## a-InGaZnO₄ (cooling rate 270 K/ps), O atom (bonded to 1 In and 2 Ga; 3.27 Å from the defect) at an O vacancy (charge 0; the missing O was bonded to 2 In and 2 Zn; nearest metals Zn at 1.5 Å, Zn at 1.9 Å, In at 1.9 Å, In at 2.4 Å and Ga at 3.5 Å)
DFT (r2SCAN) results
remark: not checked against measurements; a learned potential made the glass; with the core hole its sign may differ
initial-state oxygen 1s core-electron binding energy minus its mean value in the film without defects: -0.30 eV
initial-state contribution to the O 1s binding energy shift, referenced to the same atom with no defect present: -0.07 eV